1. MoReS3Se in P3m1, trigonal, uniaxial [1-100] strain of -1.5%: PBE+D3(BJ) ⟨ε⊥⟩ 0.337 %